La2YAlO6 (Pm) by SevenNet-l3i5 (machine-learned potential) => bulk elastic modulus 78 GPa
Nb2TiVO8 (#8), -1.5% [010] uniaxial strain by PBEsol => unit-cell edge length a 12.35 Å, unit cell dimension b 3.841 Å, lattice constant c 6.605 Å, crystallographic density D_x 4.574 g/cm³, mean nearest-neighbour (NN) spacing 1.886 Å, d_min(V–first shell) 1.852 Å
LiMg6MnO8 (P4/mmm), +2% biaxial strain in the (100) plane by rev-vdW-DF2 (remark: doubtful: the average over energy may be far from the value at the Fermi level itself, and can even change the other way) => DOS spin polarization near E_F 45.77 %
Pb2HgSn2Te5 (#99) by r²SCAN+rVV10 => electronic density of states near the Fermi level (within about 0.2 eV) 0.269 states/eV per atom
SnGeO4 (#14) by PBEsol => volume 9.9 Å^3/atom
WMoSTe3 (#156), biaxial ε_∥ = +1.2%, (0001) plane by rev-vdW-DF2 => out-of-plane strain ε_⊥ for the (0001) orientation -0.569 %
CrCo2NiB4 (#6) by MACE-MPA-0 (machine-learned potential) (remark: without LO-TO splitting) => highest phonon wavenumber at q = 0 (without LO–TO splitting) 700 cm⁻¹
InB2AlP4 (#38), -1% [001] uniaxial strain by PET-MAD-S 1.6+D3(BJ) (machine-learned potential) => E(ε) − E(0) 0.943 meV/atom, uniaxial stress (tension positive) -1.838 GPa